aqueous species Au(NH$_{2}$OH)$_{2}$⁺, linear, singlet, ligand bound by 2 amine N, protonated at O on N ×2; ligand, in any protonation state: hydroxylamine by B3LYP-D4/C-PCM with 12 explicit outer waters → Au–N(ligand amine) distance (mean) 2.062 Å, H-bond count with outer waters (solute as donor) 5, number of HOH···solute hydrogen bonds from the outer waters 2